Task: estimate the DD-PBE0 on HSE06 geometries result for a defect pair of Sn incorporated on the Si sublattice and C incorporated on the O sublattice in α-quartz silica (P3221, No. 154) (charge +1, spin 1/2, about C1 symmetry, nucleus: O with 1 Si at 1.61 Å and 1 Sn at 1.97 Å, 2.83 Å from the atom with the most spin) (remark: this charge is never the stable one).
Answer: isotropic hyperfine interaction with the oxygen-17 nucleus -9.63 MHz, ¹⁷O anisotropic HFCC A_aniso (A∥ = A_iso + 2A_aniso) -0.58 MHz, quadrupolar coupling constant χ of oxygen-17 -3.72 MHz and N↑ − N↓ in the atom's Voronoi cell 0.009 electrons

Q: What does DD-PBE0 on HSE06 geometries give for Ni on Hf's site in monoclinic HfO2 (P21/c) (charge -2, spin 1, about C1 symmetry, nucleus: O with 1 Ni at 1.97 Å and 2 Hf at 1.97 to 2.06 Å, 1.97 Å from the atom with the most spin)?
A: The isotropic hyperfine interaction with the oxygen-17 nucleus is -24.5 MHz, the ¹⁷O anisotropic HFCC A_aniso (A∥ = A_iso + 2A_aniso) is -5.16 MHz, the quadrupolar coupling constant χ of oxygen-17 is -1.11 MHz and the N↑ − N↓ in the atom's Voronoi cell is 0.050 electrons.